Calculated properties

| Crystal | Case | Functional | Remark | Equilibrium trap charge state with E_F at E_v of a-HfO₂ [e] | Equilibrium charge state at E_F = E_C in a-HfO₂ [e] |
|---|---|---|---|---|---|
| O vacancy near the amorphous HfO₂/amorphous Al₂O₃ interface | 3.0 Å into the amorphous Al2O3 from interface 1, at a site bonded to 3 Al | HISS | one site in one model; shallow levels aren't counted; a lower structure may be missing | 2 | 0.00 |